DFT (LDA) predicts that rutile TiO2 with 4 Sb_Ti + 1 V_Ti per 12 f.u. (lowest arrangement found, stress-free, space group Pmm2, the ideal rutile cell's axes a ≤ b, single domain at 0 K and fixed strain) (remark: the same calculation in r2SCAN+rVV10 missed its lab check; the rutile cell can't hold a distortion that may lower it; functionals disagree over twofold along one direction; the cell is polar, so this may be a frozen ferroelectric's response; undoped rutile TiO2 comes out much too soft) has an average static permittivity ⟨ε_s⟩ of 79.9, an ε_a(0) of 80.9, a static relative permittivity along the b axis of 80.9 and a static dielectric tensor component ε_cc of 77.7. DFT-HSE06 predicts that monoclinic ZrO2, space group P21/c, with La on 12.5% and Mo on 6.25% of cation sites (no applied stress, one SQS realization with cell contents Zr26La4Mo2O64) (remark: the monoclinic phase is strongly distorted) has an average low-frequency dielectric constant at constant strain of 28.0, a minimum principal value of the static relative permittivity tensor at fixed strain of 19.5, a middle principal static relative permittivity at fixed strain of 31.8 and a highest principal static k value at fixed strain of 32.8. DFT-PBEsol predicts that P21/c monoclinic Hf0.5Zr0.5O2 with 6.25% La and 6.25% Y cation-site substitution and 3.12% compensating O-site vacancies (no applied stress, one SQS realization with cell contents Hf14Zr14La2Y2O62) has an average low-frequency dielectric constant at constant strain of 20.5, a minimum principal value of the static relative permittivity tensor at fixed strain of 17.5, a middle principal static relative permittivity at fixed strain of 21.3 and a highest principal static k value at fixed strain of 22.5. DFT (LDA) predicts that m-ZrO2 (space group P21/c) with substitutional Y at 6.25% of cation sites and Cl at 3.12% of anion sites (no applied stress, one SQS realization with cell contents Zr30Y2O62Cl2) has an average low-frequency dielectric constant at constant strain of 19.8, a minimum principal value of the static relative permittivity tensor at fixed strain of 16.6, a middle principal static relative permittivity at fixed strain of 20.7 and a highest principal static k value at fixed strain of 22.1. DFT-r2SCAN predicts that polar orthorhombic (Pca21) HfO2 with Ba on 3.12% of the cation sites and Ta on 6.25% of the cation sites (no applied stress, one SQS realization with cell contents Hf29Ta2BaO64) has an average low-frequency dielectric constant at constant strain of 23.5, an ε_11^S (static, a = long axis) of 20.7, a low-frequency dielectric constant along [010], clamped cell of 26.3 and a clamped static relative permittivity along the polar axis c of 23.5. DFT-r2SCAN gives polar orthorhombic (Pca21) Hf0.5Zr0.5O2 with Pr on 18.8% of the cation sites and compensating vacancies on 4.69% of the O sites (stress-free, one quasi-random Hf13Zr13Pr6O61 cell) (remark: the polar phase is strongly distorted) an average low-frequency dielectric constant at constant strain of 26.0, an ε_11^S (static, a = long axis) of 23.6, a low-frequency dielectric constant along [010], clamped cell of 26.5 and a clamped static relative permittivity along the polar axis c of 27.9. r²SCAN+rVV10 predicts that monoclinic (P21/c) Hf0.5Zr0.5O2 with Y on 12.5% of the cation sites and Mo on 6.25% of the cation sites (stress-free, one quasi-random Hf13Zr13Y4Mo2O64 cell) has an average low-frequency dielectric constant at constant strain of 20.0, a minimum principal value of the static relative permittivity tensor at fixed strain of 15.9, a middle principal static relative permittivity at fixed strain of 21.2 and a highest principal static k value at fixed strain of 23.0. DFT (LDA) predicts that Nd-doped monoclinic ZrO2 (P21/c) with Nd on 6.25% of cation sites and charge-compensating vacancies on 1.56% of O sites (Zr30Nd2O63 SQS supercell, one configuration, matched to the polar phase's (001) plane at -2% biaxial strain, own lowest-energy orientation) (remark: not checked against measurements) has an average low-frequency dielectric constant at constant strain of 19.0, a static permittivity normal to the film at fixed strain, with its long axis along the film's normal and its twofold axis in the film's plane of 16.3, an average high-frequency dielectric constant ε_∞ of 5.30, a minimum principal value of the static relative permittivity tensor at fixed strain of 16.2, a middle principal static relative permittivity at fixed strain of 19.6 and a highest principal static k value at fixed strain of 21.2. DFT (LDA) gives rutile TiO2 with 1 Bi for Ti and 1 Ta for Ti in 16 formula units (lowest arrangement found, stress-free, space group C2, the ideal rutile cell's axes a ≤ b, single domain at 0 K and fixed strain) (remark: the same calculation in r2SCAN+rVV10 missed its lab check; the rutile cell can't hold a distortion that may lower it; a very soft mode makes the permittivity uncertain along one axis; functionals disagree on how polar it is; the cell is polar, so this may be a frozen ferroelectric's response; undoped rutile TiO2 comes out much too soft) an average static permittivity ⟨ε_s⟩ of 358, an ε_a(0) of 219, a static relative permittivity along the b axis of 219 and a static dielectric tensor component ε_cc of 640. DFT-HSE06 gives polar orthorhombic (Pca21) ZrO2 with Zn on 6.25% of the cation sites and Mo on 6.25% of the cation sites (stress-free, one quasi-random Zr28Zn2Mo2O64 cell) an average low-frequency dielectric constant at constant strain of 29.0, an ε_11^S (static, a = long axis) of 21.6, a low-frequency dielectric constant along [010], clamped cell of 30.6 and a clamped static relative permittivity along the polar axis c of 34.7. DFT (LDA) predicts that m-Hf0.5Zr0.5O2 (space group P21/c) with substitutional Sc at 3.12% of cation sites and F at 1.56% of anion sites (no applied stress, one SQS realization with cell contents Zr16Hf15ScO63F) has an average low-frequency dielectric constant at constant strain of 18.3, a minimum principal value of the static relative permittivity tensor at fixed strain of 15.0, a middle principal static relative permittivity at fixed strain of 19.0 and a highest principal static k value at fixed strain of 20.8. DFT-PBEsol predicts that Sr5Ti4O13 in the Ruddlesden-Popper structure with lanthanum on strontium sites and scandium on titanium sites (1 La and 1 Sc in 2 formula units) (lowest-energy ordering found, zero-stress cell, space group P1, in-plane axes of the ideal RP cell labeled a ≤ b, single domain at 0 K under fixed strain) (remark: the same calculation in r2SCAN+rVV10 missed its lab check; functionals disagree over twofold along one direction; the cell is polar, so this may be a frozen ferroelectric's response) has an average static permittivity ⟨ε_s⟩ of 104, an ε_a(0) of 150, a static relative permittivity along the b axis of 123 and a static dielectric tensor component ε_cc of 38.3. DFT (LDA) predicts that cation–anion co-doped tetragonal Hf0.5Zr0.5O2 (P42/nmc) with Ta on 12.5% of cation sites and N on 6.25% of anion sites (no applied stress, one SQS realization with cell contents Hf14Zr14Ta4O60N4) (remark: the same calculation in r2SCAN+rVV10 missed its lab check; the tetragonal cell is distorted, and is tetragonal only on average) has an average low-frequency dielectric constant at constant strain of 46.9, a minimum principal value of the static relative permittivity tensor at fixed strain of 21.9, a middle principal static relative permittivity at fixed strain of 46.0 and a highest principal static k value at fixed strain of 72.9. DFT (LDA) gives polar orthorhombic (Pca21) Hf0.5Zr0.5O2 with Zn on 6.25% of the cation sites and W on 6.25% of the cation sites (no applied stress, one SQS realization with cell contents Hf14Zr14Zn2W2O64) an average low-frequency dielectric constant at constant strain of 24.0, an ε_11^S (static, a = long axis) of 21.2, a low-frequency dielectric constant along [010], clamped cell of 26.6 and a clamped static relative permittivity along the polar axis c of 24.3. DFT-PBEsol gives Ta/Li co-substituted anatase TiO2 with 3 Ta and 1 Li on the Ti sublattice per 16 f.u. (lowest-energy ordering located, σ = 0, SG Pmm2, ideal anatase setting with a ≤ b, monodomain, 0 K, fixed strain) (remark: the same calculation in r2SCAN+rVV10 missed its lab check; the cell is polar, so this may be a frozen ferroelectric's response) an average static permittivity ⟨ε_s⟩ of 69.3, an ε_a(0) of 60.2, a static relative permittivity along the b axis of 123 and a static dielectric tensor component ε_cc of 24.4. DFT-HSE06 gives polar orthorhombic Hf0.5Zr0.5O2 (space group Pca2_1) with 3.12% of the cations replaced by Al and 1.56% of the anions replaced by H (no applied stress, one SQS realization with cell contents Zr16Hf15AlO63H) an average low-frequency dielectric constant at constant strain of 22.7, an ε_11^S (static, a = long axis) of 19.5, a low-frequency dielectric constant along [010], clamped cell of 24.6 and a clamped static relative permittivity along the polar axis c of 24.0. DFT (LDA) predicts that P42/nmc HfO2 containing 3.12 cation% Sr, compensating O vacancies on 1.56% and further uncompensated O vacancies on 1.56% of the O sites (no applied stress, one SQS realization with cell contents Hf31SrO62) (remark: the same calculation in r2SCAN+rVV10 missed its lab check; the tetragonal cell is distorted, and is tetragonal only on average) has an average low-frequency dielectric constant at constant strain of 27.5, a minimum principal value of the static relative permittivity tensor at fixed strain of 22.1, a middle principal static relative permittivity at fixed strain of 28.7 and a highest principal static k value at fixed strain of 31.6. DFT-HSE06 predicts that tetragonal Hf0.5Zr0.5O2:Ca,Ta (P42/nmc, 3.12% Ca and 6.25% Ta relative to all cations) (no applied stress, one SQS realization with cell contents Zr15Hf14Ta2CaO64) (remark: the same calculation in r2SCAN+rVV10 missed its lab check; the tetragonal cell is distorted, and is tetragonal only on average) has an average low-frequency dielectric constant at constant strain of 31.7, a minimum principal value of the static relative permittivity tensor at fixed strain of 22.3, a middle principal static relative permittivity at fixed strain of 35.3 and a highest principal static k value at fixed strain of 37.6. DFT-HSE06 gives monoclinic (P21/c) Hf0.75Zr0.25O2 with Al on 6.25% of the cation sites and compensating vacancies on 1.56% of the O sites (stress-free, one quasi-random Hf23Zr7Al2O63 cell) an average low-frequency dielectric constant at constant strain of 17.2, a minimum principal value of the static relative permittivity tensor at fixed strain of 14.8, a middle principal static relative permittivity at fixed strain of 17.6 and a highest principal static k value at fixed strain of 19.2. DFT-r2SCAN gives monoclinic HfO2, space group P21/c, with Sc on 3.12% and P on 3.12% of cation sites (no applied stress, one SQS realization with cell contents Hf30ScPO64) an average low-frequency dielectric constant at constant strain of 17.3, a minimum principal value of the static relative permittivity tensor at fixed strain of 14.9, a middle principal static relative permittivity at fixed strain of 17.7 and a highest principal static k value at fixed strain of 19.3. DFT (LDA) predicts that polar orthorhombic (Pca21) Hf0.5Zr0.5O2 with Al on 6.25% of the cation sites, Ti on 3.12% of the cation sites and compensating vacancies on 1.56% of the O sites (stress-free, one quasi-random Zr15Hf14Al2TiO63 cell) has an average low-frequency dielectric constant at constant strain of 25.3, an ε_11^S (static, a = long axis) of 20.4, a low-frequency dielectric constant along [010], clamped cell of 26.7 and a clamped static relative permittivity along the polar axis c of 28.8. DFT-PBEsol predicts that B1 MgO with 8 substitutional Zn on the Mg sublattice per 16-formula-unit supercell (1 SQS cell, unstressed, sp. gr. P1, a_pc ≤ b_pc ≤ c_pc, monodomain, 0 K, const. strain) (remark: the same calculation in r2SCAN+rVV10 missed its lab check; r2SCAN+rVV10 misses the rise in permittivity seen in real (Be,Mg)O films) has an average static permittivity ⟨ε_s⟩ of 16.3, an ε_a(0) of 16.1, a static relative permittivity along the b axis of 16.4 and a static dielectric tensor component ε_cc of 16.4. DFT-r2SCAN predicts that polar orthorhombic Hf0.5Zr0.5O2 (space group Pca2_1) with 6.25% of the cations replaced by La and 3.12% of the anions replaced by Cl (no applied stress, one SQS realization with cell contents Hf15Zr15La2O62Cl2) has an average low-frequency dielectric constant at constant strain of 24.9, an ε_11^S (static, a = long axis) of 22.1, a low-frequency dielectric constant along [010], clamped cell of 25.8 and a clamped static relative permittivity along the polar axis c of 26.7. r²SCAN+rVV10 gives tetragonal (P42/nmc) HfO2 with La on 12.5% of the cation sites and compensating vacancies on 3.12% of the O sites (clamped to the polar phase's (001) plane at +2% biaxial strain, in its own lowest orientation, one quasi-random Hf28La4O62 cell) (remark: this method missed its lab check; the tetragonal cell is distorted, and is tetragonal only on average) an average low-frequency dielectric constant at constant strain of 30.2, an out-of-plane static permittivity at fixed strain, fourfold axis in plane of 36.3, a minimum principal value of the static relative permittivity tensor at fixed strain of 22.1, a middle principal static relative permittivity at fixed strain of 28.6 and a highest principal static k value at fixed strain of 39.8. DFT-PBEsol gives tetragonal HfO2:Ba,Mo (P42/nmc, 3.12% Ba and 3.12% Mo relative to all cations) (no applied stress, one SQS realization with cell contents Hf30BaMoO64) (remark: the same calculation in r2SCAN+rVV10 missed its lab check; the tetragonal cell is distorted, and is tetragonal only on average; linear only in small fields; functionals disagree widely) an average low-frequency dielectric constant at constant strain of 46.3, a minimum principal value of the static relative permittivity tensor at fixed strain of 21.4, a middle principal static relative permittivity at fixed strain of 50.0 and a highest principal static k value at fixed strain of 67.4. DFT (LDA) gives monoclinic (P21/c) Hf0.5Zr0.5O2 with Na on 6.25% of the cation sites and compensating vacancies on 4.69% of the O sites (stress-free, one quasi-random Hf15Zr15Na2O61 cell) an average low-frequency dielectric constant at constant strain of 17.4, a minimum principal value of the static relative permittivity tensor at fixed strain of 14.8, a middle principal static relative permittivity at fixed strain of 18.3 and a highest principal static k value at fixed strain of 19.2. DFT (LDA) predicts that La/Sb co-substituted anatase TiO2 with 1 La and 1 Sb on the Ti sublattice per 16 f.u. (lowest-energy configuration found, zero stress, SG Pm, ideal anatase axes a ≤ b, single-domain, 0 K, strain held fixed) (remark: the same calculation in r2SCAN+rVV10 missed its lab check; a very soft mode makes the permittivity uncertain along one axis; functionals give different space groups; the cell is polar, so this may be a frozen ferroelectric's response) has an average static permittivity ⟨ε_s⟩ of 71.3, an ε_a(0) of 35.4, a static relative permittivity along the b axis of 157 and a static dielectric tensor component ε_cc of 21.8.